A Ga atom (bonded to 4 O at 1.80 to 1.90 Å) (the lower in coupling of 2 such) in low-density a-InGaZnO₄ model with ρ = 5.24 g·cm⁻³ (defect-free, quenched sample 5) was studied in HSE06 on r2SCAN geometries (remark: such values missed their lab check; a learned potential made the glass), where its NQCC C_Q for Ga-71 equals -14.1 MHz.
The etch step (*O)3Si(OH) + HF(g) + H2O(g) → (*O)2SiF(OH) + *OH + H2O(g) (HF breaking the Si-O back bond, with H2O as the proton's relay) on amorphous SiO₂ with a free OH density of 1.4 nm⁻² (at the Si that starts bonded to O at 1.62, O at 1.63, O at 1.65 and O at 1.66 Å, whose 1.66 Å bond breaks, 1.45 nm² cell) was studied in rev-vdW-DF2//r2SCAN+rVV10 (remark: r2SCAN+rVV10 missed its lab check on barriers; a lower adsorbed state, with the proton already passed, may exist; one patch of a glass that a learned potential made; one site of one small amorphous model; the surface is metastable, as it has a lower form), where its ΔE‡ relative to the adsorbed reactants equals 0.54 eV.